Fe<sub>5</sub>Te<sub>4</sub> (P4mm) by DFT-r2SCAN -> density ρ 6.38 g cm⁻³, energy relative to competing phases 31 meV per atom, atomization energy per atom 3.69 eV atom⁻¹, density of states at the Fermi level 0.39 per eV per atom
V3SbO10 (Pc) by r2SCAN+rVV10 -> density ρ 4.00 g cm⁻³, energy relative to competing phases 15 meV per atom, atomization energy per atom 5.54 eV atom⁻¹
Li2CaN (P3m1) by DFT-r2SCAN -> density ρ 1.57 g cm⁻³, energy relative to competing phases 79 meV per atom, atomization energy per atom 3.01 eV atom⁻¹, density of states at the Fermi level 0.21 per eV per atom
MoTe<sub>2</sub> (P2<sub>1</sub>/m) by vdW-DF3-opt2 -> density ρ 7.66 g cm⁻³, energy relative to competing phases 13 meV per atom, density of states at the Fermi level 0.31 per eV per atom; vs observed: density 7.67 g/cm³ (β, monoclinic)
V<sub>6</sub>ON<sub>5</sub> (P-62m) by DFT-r2SCAN -> density ρ 6.36 g cm⁻³, atomization energy per atom 6.05 eV atom⁻¹, density of states at the Fermi level 0.195 per eV per atom
Hf<sub>3</sub>TaNi<sub>2</sub> (Fd-3m) by DFT-r2SCAN -> density ρ 13.34 g cm⁻³, energy relative to competing phases 89 meV per atom, atomization energy per atom 6.30 eV atom⁻¹, density of states at the Fermi level 0.94 per eV per atom
Tl3VO4 (P63) by r2SCAN+rVV10 -> density ρ 7.81 g cm⁻³, energy relative to competing phases -33 meV per atom, atomization energy per atom 4.61 eV atom⁻¹
Mg<sub>2</sub>Ni<sub>4</sub>Cr<sub>3</sub>Mo<sub>3</sub>O<sub>24</sub> (Amm2) by DFT-r2SCAN -> density ρ 4.24 g cm⁻³, energy relative to competing phases 17 meV per atom, atomization energy per atom 5.21 eV atom⁻¹
Nd<sub>2</sub>Zn<sub>6</sub>SnGe<sub>2</sub> (Amm2) by DFT-r2SCAN -> density ρ 7.33 g cm⁻³, energy relative to competing phases 33 meV per atom, density of states at the Fermi level 0.15 per eV per atom
ScCoAlB<sub>6</sub> (Pmma) by DFT-r2SCAN -> density ρ 4.23 g cm⁻³, energy relative to competing phases 9 meV per atom, atomization energy per atom 5.94 eV atom⁻¹, density of states at the Fermi level 0.16 per eV per atom
Ta<sub>2</sub>Mo<sub>4</sub>C<sub>3</sub>N<sub>3</sub> (Amm2) by DFT-r2SCAN -> density ρ 10.92 g cm⁻³, energy relative to competing phases 7 meV per atom, atomization energy per atom 6.95 eV atom⁻¹, density of states at the Fermi level 0.13 per eV per atom
LiCu<sub>3</sub>Ge<sub>2</sub>O<sub>6</sub> (C2/m) by DFT-r2SCAN -> density ρ 5.86 g cm⁻³, energy relative to competing phases -26 meV per atom, atomization energy per atom 4.61 eV atom⁻¹
Cd<sub>2</sub>In<sub>4</sub>Bi (P-1) by DFT-r2SCAN -> density ρ 7.85 g cm⁻³, atomization energy per atom 1.97 eV atom⁻¹, density of states at the Fermi level 0.387 per eV per atom
MgNi<sub>3</sub>O<sub>7</sub> (R-3c) by DFT-r2SCAN -> density ρ 4.56 g cm⁻³, energy relative to competing phases 45 meV per atom, atomization energy per atom 4.48 eV atom⁻¹
ScCr(BO<sub>3</sub>)<sub>2</sub> (R-3) by DFT-r2SCAN -> density ρ 3.82 g cm⁻³, energy relative to competing phases 3 meV per atom, atomization energy per atom 6.59 eV atom⁻¹
Ba<sub>3</sub>Ir<sub>2</sub>O<sub>9</sub> (P6<sub>3</sub>/mmc) by DFT-r2SCAN -> density ρ 7.31 g cm⁻³, energy relative to competing phases 35 meV per atom, atomization energy per atom 5.16 eV atom⁻¹
MgPdCu<sub>2</sub>AgBi (Cm) by DFT-r2SCAN -> density ρ 9.34 g cm⁻³, energy relative to competing phases 163 meV per atom, atomization energy per atom 3.21 eV atom⁻¹, density of states at the Fermi level 0.17 per eV per atom
TlAlGeSiO<sub>6</sub> (I4<sub>1</sub>/a) by DFT-r2SCAN -> density ρ 4.51 g cm⁻³, energy relative to competing phases 25 meV per atom, atomization energy per atom 5.55 eV atom⁻¹
BaFe<sub>2</sub>Ge<sub>2</sub> (I4/mmm) by DFT-r2SCAN -> density ρ 6.04 g cm⁻³, energy relative to competing phases 149 meV per atom, atomization energy per atom 4.06 eV atom⁻¹, density of states at the Fermi level 0.16 per eV per atom
Cu<sub>2</sub>Al<sub>3</sub> (P6<sub>3</sub>/mmc) by DFT-r2SCAN -> density ρ 4.45 g cm⁻³, energy relative to competing phases 121 meV per atom, atomization energy per atom 3.81 eV atom⁻¹, density of states at the Fermi level 0.35 per eV per atom
Ba<sub>2</sub>SnWO<sub>6</sub> (R-3) by DFT-r2SCAN -> density ρ 7.10 g cm⁻³, energy relative to competing phases 157 meV per atom, atomization energy per atom 5.74 eV atom⁻¹
Ti<sub>2</sub>Nb (P-3m1) by r2SCAN+rVV10 -> density ρ 6.00 g cm⁻³, energy relative to competing phases 70 meV per atom, atomization energy per atom 5.47 eV atom⁻¹, density of states at the Fermi level 1.51 per eV per atom
Zr<sub>5</sub>C<sub>4</sub>N (R-3m) by DFT-r2SCAN -> density ρ 6.67 g cm⁻³, energy relative to competing phases 10 meV per atom, atomization energy per atom 7.58 eV atom⁻¹, density of states at the Fermi level 0.16 per eV per atom
FeB (Pnma) by DFT-PBEsol -> density ρ 7.18 g cm⁻³, energy relative to competing phases -60 meV per atom, density of states at the Fermi level 0.82 per eV per atom; vs observed: density 6.7 g/cm³ (orthorhombic)